DFT results

formula, system, functional, remark, result
oxygen vacancy (V_O) in amorphous gallium zinc oxide with Ga:Zn = 1:1, "structure 8, 162 atoms per cell", DD-PBE0 + transition-state theory with r²SCAN prefactors, a learned potential made the glass; not checked against measurements, "log10 of the defect's diffusivity in cm²/s (charge +2, at 100 °C) -31.2; log10 of the defect's diffusivity in cm²/s (charge +2, at 200 °C) -24.5; log10 of the defect's diffusivity in cm²/s (charge +2, at 300 °C) -20.2; log10 of the defect's diffusivity in cm²/s (charge +2, at 400 °C) -17.2"
"low-density a-InGaZnO4 containing one V_O, ρ = 5.24 g cm⁻³", "structure 8, 168 atoms per cell", HSE06 + transition-state theory with r²SCAN prefactors, a learned potential made the glass; not checked against measurements, "log10 of the defect's diffusivity in cm²/s (charge +2, at 100 °C) -24.1; log10 of the defect's diffusivity in cm²/s (charge +2, at 200 °C) -19.3; log10 of the defect's diffusivity in cm²/s (charge +2, at 300 °C) -16.1; log10 of the defect's diffusivity in cm²/s (charge +2, at 400 °C) -13.9"
oxygen vacancy (V_O) in amorphous indium zinc oxide with In:Zn = 1:2, "structure 3, 156 atoms per cell", HSE06 (relaxed in HSE06) + transition-state theory with r²SCAN prefactors, a learned potential made the glass; not checked against measurements, "log10 of the defect's diffusivity in cm²/s (at 100 °C, Fermi level at the conduction band minimum, with trapping at charge 0) -19.2; log10 of the defect's diffusivity in cm²/s (at 200 °C, Fermi level at the conduction band minimum, with trapping at charge 0) -15.6; log10 of the defect's diffusivity in cm²/s (at 300 °C, Fermi level at the conduction band minimum, with trapping at charge 0) -13.2; log10 of the defect's diffusivity in cm²/s (at 400 °C, Fermi level at the conduction band minimum, with trapping at charge 0) -11.5"
interstitial H in amorphous Ga-Zn-O with an Ga/Zn atomic ratio of 1/2, "structure 7, 156 atoms per cell", HSE06 + transition-state theory with r²SCAN prefactors, "a learned potential made the glass; the activation energy is too high, to judge by measurements", "log10 of the defect's diffusivity in cm²/s (charge +1, at 100 °C) -20.6; log10 of the defect's diffusivity in cm²/s (charge +1, at 200 °C) -16.5; log10 of the defect's diffusivity in cm²/s (charge +1, at 300 °C) -13.8; log10 of the defect's diffusivity in cm²/s (charge +1, at 400 °C) -12.0"
an O vacancy in amorphous In-Ga oxide (In:Ga = 1:2), 180-atom sample no. 1, HSE06 (relaxed in HSE06) + transition-state theory with r²SCAN prefactors, a learned potential made the glass; not checked against measurements; a lower path may be missing, "log10 of the defect's diffusivity in cm²/s (charge +2, at 100 °C) -17.9; log10 of the defect's diffusivity in cm²/s (charge +2, at 200 °C) -14.1; log10 of the defect's diffusivity in cm²/s (charge +2, at 300 °C) -11.7; log10 of the defect's diffusivity in cm²/s (charge +2, at 400 °C) -10.0"
interstitial H in amorphous In-Ga-Zn-O with an In:Ga:Zn atomic ratio of 5:1:6, "structure 5, 162 atoms per cell", r²SCAN + transition-state theory, "a learned potential made the glass; the activation energy is too high, to judge by measurements", "log10 of the defect's diffusivity in cm²/s (charge +1, at 100 °C) -15.9; log10 of the defect's diffusivity in cm²/s (charge +1, at 200 °C) -12.9; log10 of the defect's diffusivity in cm²/s (charge +1, at 300 °C) -10.9; log10 of the defect's diffusivity in cm²/s (charge +1, at 400 °C) -9.5"
oxygen vacancy in 4:1:1 amorphous In-Ga-Zn oxide (In:Ga:Zn cation ratio), "structure 3, 174 atoms per cell", DD-PBE0 + transition-state theory with r²SCAN prefactors, a learned potential made the glass; not checked against measurements, "log10 of the defect's diffusivity in cm²/s (charge +2, at 100 °C) -15.8; log10 of the defect's diffusivity in cm²/s (charge +2, at 200 °C) -12.9; log10 of the defect's diffusivity in cm²/s (charge +2, at 300 °C) -11.1; log10 of the defect's diffusivity in cm²/s (charge +2, at 400 °C) -9.8"
interstitial H in amorphous In-Ga-O with an In/Ga atomic ratio of 1/5, mean over samples, HSE06 (relaxed in HSE06) + transition-state theory with r²SCAN prefactors, "a learned potential made the glass; the activation energy is too high, to judge by measurements", "log10 of the defect's diffusivity in cm²/s (charge +1, at 100 °C) -19.7; log10 of the defect's diffusivity in cm²/s (charge +1, at 200 °C) -15.8; log10 of the defect's diffusivity in cm²/s (charge +1, at 300 °C) -13.2; log10 of the defect's diffusivity in cm²/s (charge +1, at 400 °C) -11.5"
H interstitial in amorphous Ga2O3, "structure 3, 180 atoms per cell", HSE06 + transition-state theory with r²SCAN prefactors, "a learned potential made the glass; the activation energy is too high, to judge by measurements", "log10 of the defect's diffusivity in cm²/s (at 100 °C, Fermi level at the conduction band minimum, with trapping at charge -1) -18.1; log10 of the defect's diffusivity in cm²/s (at 200 °C, Fermi level at the conduction band minimum, with trapping at charge -1) -14.6; log10 of the defect's diffusivity in cm²/s (at 300 °C, Fermi level at the conduction band minimum, with trapping at charge -1) -12.2; log10 of the defect's diffusivity in cm²/s (at 400 °C, Fermi level at the conduction band minimum, with trapping at charge -1) -10.6"
oxygen vacancy (V_O) in amorphous indium zinc oxide with In:Zn = 1:1, "structure 4, 162 atoms per cell", HSE06 + transition-state theory with r²SCAN prefactors, a learned potential made the glass; not checked against measurements; the highest saddle's energy is only estimated, "log10 of the defect's diffusivity in cm²/s (charge +2, at 100 °C) -20.7; log10 of the defect's diffusivity in cm²/s (charge +2, at 200 °C) -16.7; log10 of the defect's diffusivity in cm²/s (charge +2, at 300 °C) -14.1; log10 of the defect's diffusivity in cm²/s (charge +2, at 400 °C) -12.2"
interstitial H in amorphous In-Ga-Zn oxide (In:Ga:Zn = 1:4:1), 174-atom sample no. 7, DD-PBE0 + transition-state theory with r²SCAN prefactors, "a learned potential made the glass; the activation energy is too high, to judge by measurements", "log10 of the defect's diffusivity in cm²/s (at 100 °C, Fermi level at the conduction band minimum, with trapping at charge -1) -22.7; log10 of the defect's diffusivity in cm²/s (at 200 °C, Fermi level at the conduction band minimum, with trapping at charge -1) -18.2; log10 of the defect's diffusivity in cm²/s (at 300 °C, Fermi level at the conduction band minimum, with trapping at charge -1) -15.3; log10 of the defect's diffusivity in cm²/s (at 400 °C, Fermi level at the conduction band minimum, with trapping at charge -1) -13.3"
interstitial H in amorphous In-Ga-Zn-O with an In:Ga:Zn atomic ratio of 2:1:3, "structure 2, 162 atoms per cell", HSE06 (relaxed in HSE06) + transition-state theory with r²SCAN prefactors, "a learned potential made the glass; the activation energy is too high, to judge by measurements", "log10 of the defect's diffusivity in cm²/s (charge +1, at 100 °C) -16.5; log10 of the defect's diffusivity in cm²/s (charge +1, at 200 °C) -13.2; log10 of the defect's diffusivity in cm²/s (charge +1, at 300 °C) -11.1; log10 of the defect's diffusivity in cm²/s (charge +1, at 400 °C) -9.7"